We ran r2SCAN+rVV10 on RuCp2 adsorbed on Si(100)-(2×1), with one F on each dimer atom (coverage 0.85 per nm², intact) (remark: the gap nearly closes, so it's sensitive to the cell and method) and found that its closest nonbonded contact between adsorbate Ru and surface F is 3.57 angstrom.